First-principles data

compound; case; method; remark; initial-state ΔBE(Zn 1s) vs. the Zn mean in the defect-free film [eV]; change in the atom's initial-state Zn 1s binding energy on introducing the defect [eV]
a-InGaZnO (In:Ga:Zn = 2:1:2); "Zn atom (bonded to 4 O; to 5 O without the defect; 3.85 Å from the defect) at an O vacancy holding one H (charge -1; as H on metal; the missing O was bonded to 2 In and 2 Zn; nearest metals In at 2.2 Å, In at 2.2 Å, Zn at 2.5 Å, Zn at 2.9 Å and Zn at 3.0 Å)"; r2SCAN; "not checked against measurements; a learned potential made the glass; it may ionize in a larger cell; metals trap two of the electrons, and in HSE06 such forms are almost never as stable as charge +1; includes a lasting rearrangement of the glass; without the cell's charged background, about 0.2 eV higher per unit of positive charge; with the core hole its sign may differ"; 0.48; 0.23
a-InGaZnO (In:Ga:Zn = 1:1:4); "Zn atom (bonded to 5 O; 3.77 Å from the defect) at interstitial H (charge -1; as a hydroxyl; nearest metals Zn at 2.5 Å, Zn at 2.5 Å, Zn at 2.5 Å, Zn at 2.6 Å and Zn at 3.1 Å)"; r2SCAN; "not checked against measurements; a learned potential made the glass; metals trap two of the electrons, and in HSE06 such forms are almost never as stable as charge +1; without the cell's charged background, about 0.2 eV higher per unit of positive charge; with the core hole its sign may differ"; -0.29; -0.01
amorphous InGaZnO4 (cooled at 3 K/ps); "Zn atom (bonded to 4 O; 2.96 Å from the defect) at an O vacancy holding two H (charge +2; as one H on metal and a hydroxyl; the missing O was bonded to 2 In and 1 Ga; nearest metals Ga at 1.9 Å, In at 2.0 Å, In at 2.3 Å, Ga at 3.3 Å and Zn at 3.6 Å)"; r2SCAN; "not checked against measurements; a learned potential made the glass; without the cell's charged background, about 0.2 eV higher per unit of positive charge; with the core hole its sign may differ"; -0.31; 0.06
a-InGaZnO (In:Ga:Zn = 3:1:2); "Zn atom (bonded to 4 O; 3.45 Å from the defect) at an O vacancy (charge +2; the missing O was bonded to 2 In and 2 Zn; nearest metals Zn at 2.1 Å, In at 2.4 Å, In at 2.5 Å, Zn at 2.5 Å and In at 3.2 Å)"; r2SCAN; "not checked against measurements; a learned potential made the glass; without the cell's charged background, about 0.2 eV higher per unit of positive charge; with the core hole its sign may differ"; 0.25; 0.13
a-InGaZnO (In:Ga:Zn = 1:3:6); "Zn atom (bonded to 4 O; to 5 O without the defect; 3.91 Å from the defect) at interstitial H (charge -1; as a hydroxyl; nearest metals Zn at 2.4 Å, Zn at 2.4 Å, In at 2.6 Å, Zn at 2.7 Å and Zn at 2.7 Å)"; r2SCAN; "not checked against measurements; a learned potential made the glass; metals trap two of the electrons, and in HSE06 such forms are almost never as stable as charge +1; without the cell's charged background, about 0.2 eV higher per unit of positive charge; with the core hole its sign may differ"; 0.26; 0.27
amorphous In-Zn oxide (In:Zn = 1:5); "Zn atom (bonded to 5 O; 2.89 Å from the defect) at interstitial H (charge -1; as a hydroxyl; nearest metals Zn at 2.3 Å, Zn at 2.3 Å, Zn at 2.6 Å, Zn at 2.7 Å and Zn at 2.9 Å)"; r2SCAN; "not checked against measurements; a learned potential made the glass; it may ionize in a larger cell; metals trap two of the electrons, and in HSE06 such forms are almost never as stable as charge +1; without the cell's charged background, about 0.2 eV higher per unit of positive charge; with the core hole its sign may differ"; -0.23; 0.12
a-InGaZnO (In:Ga:Zn = 1:1:2); "Zn atom (bonded to 4 O; 3.40 Å from the defect) at interstitial H (charge +1; as a hydroxyl; nearest metals Zn at 2.5 Å, Zn at 2.6 Å, In at 2.8 Å, Zn at 2.8 Å and Zn at 2.9 Å)"; r2SCAN; "not checked against measurements; a learned potential made the glass; without the cell's charged background, about 0.2 eV higher per unit of positive charge; with the core hole its sign may differ"; 0.02; -0.11
a-InGaZnO (In:Ga:Zn = 4:2:3); "Zn atom (bonded to 4 O; 2.34 Å from the defect) at interstitial H (charge +1; as a hydroxyl; nearest metals Zn at 2.3 Å, Zn at 2.4 Å, Zn at 2.8 Å, In at 2.9 Å and Zn at 2.9 Å)"; r2SCAN; "not checked against measurements; a learned potential made the glass; without the cell's charged background, about 0.2 eV higher per unit of positive charge; with the core hole its sign may differ"; -0.16; -0.12
amorphous In-Zn oxide (In:Zn = 1:3); "Zn atom (bonded to 4 O; 2.47 Å from the defect) at interstitial H (charge +1; as a hydroxyl; nearest metals Zn at 2.3 Å, Zn at 2.3 Å, Zn at 2.5 Å, Zn at 2.5 Å and In at 2.6 Å)"; r2SCAN; "not checked against measurements; a learned potential made the glass; without the cell's charged background, about 0.2 eV higher per unit of positive charge; with the core hole its sign may differ"; 0.27; 0.18
amorphous ternary oxide containing indium and zinc in a mole ratio of 1 to 1; "Zn atom (bonded to 5 O; to 4 O without the defect; 3.07 Å from the defect) at an O vacancy (charge +2; the missing O was bonded to 2 In and 2 Zn; nearest metals Zn at 2.3 Å, In at 2.5 Å, In at 2.7 Å, Zn at 3.1 Å and Zn at 3.2 Å)"; r2SCAN; "not checked against measurements; a learned potential made the glass; without the cell's charged background, about 0.2 eV higher per unit of positive charge; with the core hole its sign may differ"; 0.18; 0.13
a-InGaZnO (In:Ga:Zn = 5:1:6); "Zn atom (bonded to 4 O; 3.85 Å from the defect) at an O vacancy (charge 0; the missing O was bonded to 4 In; nearest metals In at 1.5 Å, In at 2.1 Å, In at 2.2 Å, In at 2.6 Å and Zn at 3.7 Å)"; r2SCAN; "not checked against measurements; a learned potential made the glass; with the core hole its sign may differ"; 0.06; -0.08
amorphous ternary oxide containing gallium and zinc in a mole ratio of 1 to 2; "Zn atom (bonded to 4 O and 1 H; to 4 O without the defect; 1.68 Å from the defect) at an O vacancy holding two H (charge 0; as two H on metals; the missing O was bonded to 2 Ga and 1 Zn; nearest metals Ga at 1.8 Å, Zn at 2.0 Å, Zn at 2.5 Å, Zn at 2.6 Å and Zn at 3.5 Å)"; r2SCAN; "not checked against measurements; a learned potential made the glass; includes a lasting rearrangement of the glass; with the core hole its sign may differ"; 0.47; 0.29